First-principles data

formula & case & functional & remark & result \\
\hline
one Kr atom on free-standing monolayer h-BN with a four-atom hole (one N and its three neighbours) whose 6 rim atoms are replaced by O & - & transition-state theory on RPBE-D3(0) on r2SCAN+rVV10 geometries & not checked against measurements; rough, by a factor of ten or more; no tunnelling & log10(rate/s⁻¹) for single-pore barrier crossing from the gas (p = 1 bar, T = 25 °C) -33.5; log10(rate/s⁻¹) for single-pore barrier crossing from the gas (p = 1 bar, T = 400 °C) -11.6 \\
one Ar atom on free-standing graphene with a 21.8° tilt boundary of pentagons and heptagons & - & transition-state theory on rev-vdW-DF2 on r2SCAN+rVV10 geometries & not checked against measurements; bonds of the sheet break open; rough, by a factor of ten or more; no tunnelling & log10(rate/s⁻¹) for single-pore barrier crossing from the gas (p = 1 bar, T = 25 °C) -241.0; log10(rate/s⁻¹) for single-pore barrier crossing from the gas (p = 1 bar, T = 400 °C) -103.6 \\
one H2 molecule on free-standing graphene with a six-atom hole (one ring) whose 6 rim atoms each carry one H & - & transition-state theory on rev-vdW-DF2 on r2SCAN+rVV10 geometries & not checked against measurements; rough, by a factor of ten or more; no tunnelling & log10(rate/s⁻¹) for single-pore barrier crossing from the gas (p = 1 bar, T = 25 °C) -5.4; log10(rate/s⁻¹) for single-pore barrier crossing from the gas (p = 1 bar, T = 400 °C) 1.5 \\
single Ar atom on a pristine freestanding 1H-WS$_2$ monolayer & - & transition-state theory on HSE06-D3(BJ) on r2SCAN+rVV10 geometries & not checked against measurements; rough, by a factor of ten or more; no tunnelling & log10(rate/s⁻¹) for single-pore barrier crossing from the gas (p = 1 bar, T = 25 °C) -241.6; log10(rate/s⁻¹) for single-pore barrier crossing from the gas (p = 1 bar, T = 400 °C) -104.0 \\
one Cl atom on free-standing pristine monolayer h-BN & - & transition-state theory on r2SCAN+rVV10 & not checked against measurements; bonds of the sheet break open; the atom probably desorbs more easily than it passes; rough, by a factor of ten or more; no tunnelling & decadic logarithm of the rate coefficient in s⁻¹ for surmounting the through-sheet barrier from the landing site at 25 °C -147.9; log10 of the prefactor for crossing the barrier through the sheet in s⁻¹ (from where it lands, 25 °C) 11.0; decadic logarithm of the rate coefficient in s⁻¹ for surmounting the through-sheet barrier from the landing site at 400 °C -59.3; log10 of the prefactor for crossing the barrier through the sheet in s⁻¹ (from where it lands, 400 °C) 11.1 \\
one Br atom on free-standing monolayer h-BN with a four-atom hole (one N and its three neighbours) whose 6 rim atoms are replaced by O & - & transition-state theory on RPBE-D3(0) on r2SCAN+rVV10 geometries & not checked against measurements; the atom probably desorbs more easily than it passes; rough, by a factor of ten or more; no tunnelling & decadic logarithm of the rate coefficient in s⁻¹ for surmounting the through-sheet barrier from the landing site at 25 °C -21.9; decadic logarithm of the rate coefficient in s⁻¹ for surmounting the through-sheet barrier from the landing site at 400 °C -3.5 \\
one Ne atom on free-standing graphene with a divacancy whose 4 rim atoms are replaced by O & - & transition-state theory on RPBE-D3(0) on r2SCAN+rVV10 geometries & not checked against measurements; rough, by a factor of ten or more; no tunnelling & log10(rate/s⁻¹) for single-pore barrier crossing from the gas (p = 1 bar, T = 25 °C) -43.9; log10(rate/s⁻¹) for single-pore barrier crossing from the gas (p = 1 bar, T = 400 °C) -16.1 \\
single O$_2$ molecule on a free-standing h-BN monolayer with a pore formed by removing one six-membered ring and passivating each of the 6 edge atoms with one H & - & transition-state theory on RPBE-D3(0) on r2SCAN+rVV10 geometries & not checked against measurements; the molecule can also react with the sheet; rough, by a factor of ten or more; no tunnelling & log10(rate/s⁻¹) for single-pore barrier crossing from the gas (p = 1 bar, T = 25 °C) -10.2; log10(rate/s⁻¹) for single-pore barrier crossing from the gas (p = 1 bar, T = 400 °C) -1.5 \\
one Ne atom on free-standing monolayer 1T-HfS2 with one S vacancy in the upper face & - & transition-state theory on HSE06-D3(BJ) on r2SCAN+rVV10 geometries & not checked against measurements; rough, by a factor of ten or more; no tunnelling & log10(rate/s⁻¹) for single-pore barrier crossing from the gas (p = 1 bar, T = 25 °C) -56.0; log10(rate/s⁻¹) for single-pore barrier crossing from the gas (p = 1 bar, T = 400 °C) -21.4 \\
single helium atom on a perfect, unsupported hexagonal SiO$_2$ double layer & - & transition-state theory on HSE06-D3(BJ) on r2SCAN+rVV10 geometries & not checked against measurements; rough, by a factor of ten or more; no tunnelling & log10(rate/s⁻¹) for single-pore barrier crossing from the gas (p = 1 bar, T = 25 °C) 5.4; log10(rate/s⁻¹) for single-pore barrier crossing from the gas (p = 1 bar, T = 400 °C) 6.5 \\
one He atom on free-standing monolayer h-BN with a four-atom hole (one N and its three neighbours) whose 6 rim atoms are replaced by O & - & transition-state theory on HSE06-D3(BJ) on r2SCAN+rVV10 geometries & not checked against measurements; rough, by a factor of ten or more; no tunnelling & log10(rate/s⁻¹) for single-pore barrier crossing from the gas (p = 1 bar, T = 25 °C) 5.3; log10(rate/s⁻¹) for single-pore barrier crossing from the gas (p = 1 bar, T = 400 °C) 6.4 \\
one He atom on free-standing monolayer 1H-MoS2 with one Mo vacancy & - & transition-state theory on RPBE-D3(0) on r2SCAN+rVV10 geometries & not checked against measurements; rough, by a factor of ten or more; no tunnelling & log10(rate/s⁻¹) for single-pore barrier crossing from the gas (p = 1 bar, T = 25 °C) -19.6; log10(rate/s⁻¹) for single-pore barrier crossing from the gas (p = 1 bar, T = 400 °C) -4.9 \\
one He atom on free-standing graphene with a six-atom hole (one ring) whose 6 rim atoms each carry one H & - & transition-state theory on RPBE-D3(0) on r2SCAN+rVV10 geometries & not checked against measurements; rough, by a factor of ten or more; no tunnelling & log10(rate/s⁻¹) for single-pore barrier crossing from the gas (p = 1 bar, T = 25 °C) 0.0; log10(rate/s⁻¹) for single-pore barrier crossing from the gas (p = 1 bar, T = 400 °C) 3.9 \\
single He atom on a freestanding 1H-WS$_2$ monolayer with one S vacancy in the top surface & - & transition-state theory on HSE06-D3(BJ) on r2SCAN+rVV10 geometries & not checked against measurements; rough, by a factor of ten or more; no tunnelling & log10(rate/s⁻¹) for single-pore barrier crossing from the gas (p = 1 bar, T = 25 °C) -92.8; log10(rate/s⁻¹) for single-pore barrier crossing from the gas (p = 1 bar, T = 400 °C) -37.4 \\
one HCl molecule on free-standing pristine hexagonal bilayer SiO2 & - & transition-state theory on HSE06-D3(BJ) on r2SCAN+rVV10 geometries & not checked against measurements; rough, by a factor of ten or more; no tunnelling & log10(rate/s⁻¹) for single-pore barrier crossing from the gas (p = 1 bar, T = 25 °C) -20.4; log10(rate/s⁻¹) for single-pore barrier crossing from the gas (p = 1 bar, T = 400 °C) -6.2 \\
one Ar atom on free-standing monolayer 1H-MoS2 with one Mo vacancy & - & transition-state theory on RPBE-D3(0) on r2SCAN+rVV10 geometries & not checked against measurements; a lower site may be missing; rough, by a factor of ten or more; no tunnelling & log10(rate/s⁻¹) for single-pore barrier crossing from the gas (p = 1 bar, T = 25 °C) -69.9; log10(rate/s⁻¹) for single-pore barrier crossing from the gas (p = 1 bar, T = 400 °C) -27.6 \\
one Ne atom on free-standing monolayer h-BN with a single N vacancy & the relaxed defect's two sides differ, and one is called the upper & transition-state theory on HSE06-D3(BJ) on r2SCAN+rVV10 geometries & not checked against measurements; rough, by a factor of ten or more; no tunnelling & log10(rate/s⁻¹) for single-pore barrier crossing from the gas (p = 1 bar, T = 25 °C) -99.8; log10(rate/s⁻¹) for single-pore barrier crossing from the gas (p = 1 bar, T = 400 °C) -40.9 \\
one Xe atom on free-standing monolayer h-BN with a triangular nine-atom hole (six B and three N) whose 9 rim atoms each carry one H & - & transition-state theory on RPBE-D3(0) on r2SCAN+rVV10 geometries & not checked against measurements; rough, by a factor of ten or more; no tunnelling & log10(rate/s⁻¹) for single-pore barrier crossing from the gas (p = 1 bar, T = 25 °C) 0.1; log10(rate/s⁻¹) for single-pore barrier crossing from the gas (p = 1 bar, T = 400 °C) 3.4 \\
one hydrogen atom on suspended graphene containing a single carbon vacancy & - & transition-state theory on HSE06-D3(BJ) on r2SCAN+rVV10 geometries & not checked against measurements; only between two bound sites, not for getting free; leaving the opening costs more; rough, by a factor of ten or more; no tunnelling & decadic logarithm of the rate coefficient in s⁻¹ for surmounting the through-sheet barrier from the landing site at 25 °C 5.4; decadic logarithm of the rate coefficient in s⁻¹ for surmounting the through-sheet barrier from the landing site at 400 °C 9.8 \\
one Ar atom on free-standing monolayer h-BN with a divacancy & - & transition-state theory on RPBE-D3(0) on r2SCAN+rVV10 geometries & not checked against measurements; bonds of the sheet break open; rough, by a factor of ten or more; no tunnelling & log10(rate/s⁻¹) for single-pore barrier crossing from the gas (p = 1 bar, T = 25 °C) -52.7; log10(rate/s⁻¹) for single-pore barrier crossing from the gas (p = 1 bar, T = 400 °C) -20.1 \\
single Ne atom on a pristine freestanding 1H-MoSe$_2$ monolayer & - & transition-state theory on HSE06-D3(BJ) on r2SCAN+rVV10 geometries & not checked against measurements; rough, by a factor of ten or more; no tunnelling & log10(rate/s⁻¹) for single-pore barrier crossing from the gas (p = 1 bar, T = 25 °C) -116.8; log10(rate/s⁻¹) for single-pore barrier crossing from the gas (p = 1 bar, T = 400 °C) -48.4 \\
one S atom on defective freestanding ML h-BN (single V_N) & the relaxed defect's two sides differ, and one is called the upper & transition-state theory on HSE06-D3(BJ) on r2SCAN+rVV10 geometries & not checked against measurements; only between two bound sites, not for getting free; leaving the opening costs more; rough, by a factor of ten or more; no tunnelling & log10 of the rate of crossing the barrier through the sheet in s⁻¹ (from where it lands from above, 25 °C) -18.5; log10 of the rate of crossing the barrier through the sheet in s⁻¹ (from where it lands from above, 400 °C) -1.2 \\
one Ar atom on free-standing pristine monolayer InSe & - & transition-state theory on RPBE-D3(0) on r2SCAN+rVV10 geometries & not checked against measurements; rough, by a factor of ten or more; no tunnelling & log10(rate/s⁻¹) for single-pore barrier crossing from the gas (p = 1 bar, T = 25 °C) -84.2; log10(rate/s⁻¹) for single-pore barrier crossing from the gas (p = 1 bar, T = 400 °C) -34.0 \\
one F atom on defective freestanding ML h-BN (single V_B) & - & transition-state theory on HSE06-D3(BJ) on r2SCAN+rVV10 geometries & not checked against measurements; only between two bound sites, not for getting free; leaving the opening costs more; rough, by a factor of ten or more; no tunnelling & decadic logarithm of the rate coefficient in s⁻¹ for surmounting the through-sheet barrier from the landing site at 25 °C -3.2; decadic logarithm of the rate coefficient in s⁻¹ for surmounting the through-sheet barrier from the landing site at 400 °C 5.6 \\
one P atom on defective freestanding ML h-BN (single V_B) & - & transition-state theory on HSE06-D3(BJ) on r2SCAN+rVV10 geometries & not checked against measurements; only between two bound sites, not for getting free; leaving the opening costs more; rough, by a factor of ten or more; no tunnelling & decadic logarithm of the rate coefficient in s⁻¹ for surmounting the through-sheet barrier from the landing site at 25 °C -59.6; decadic logarithm of the rate coefficient in s⁻¹ for surmounting the through-sheet barrier from the landing site at 400 °C -19.2 \\
one Si atom on defective freestanding ML h-BN (single V_N) & the relaxed defect's two sides differ, and one is called the upper & transition-state theory on rev-vdW-DF2 on r2SCAN+rVV10 geometries & not checked against measurements; only between two bound sites, not for getting free; leaving the opening costs more; rough, by a factor of ten or more; no tunnelling & log10 of the rate of crossing the barrier through the sheet in s⁻¹ (from where it lands from above, 25 °C) -33.8; log10 of the rate of crossing the barrier through the sheet in s⁻¹ (from where it lands from above, 400 °C) -7.9 \\
single chlorine atom on a perfect, unsupported hexagonal SiO$_2$ double layer & - & transition-state theory on RPBE-D3(0) on r2SCAN+rVV10 geometries & not checked against measurements; the atom probably desorbs more easily than it passes; rough, by a factor of ten or more; no tunnelling & decadic logarithm of the rate coefficient in s⁻¹ for surmounting the through-sheet barrier from the landing site at 25 °C -5.1; decadic logarithm of the rate coefficient in s⁻¹ for surmounting the through-sheet barrier from the landing site at 400 °C 3.9 \\